Computed values

Calculations on Al1 Cu1 Pt2 (space group P4/mmm, No. 123) with BLYP yield a density of electronic states g(E) within roughly 0.4 eV on either side of the Fermi level of 0.208 states/eV per atom. With SevenNet-l3i5 (machine-learned potential), we obtain for C2 In1 V1 (space group P3m1, No. 156) an incompressibility of 111 GPa.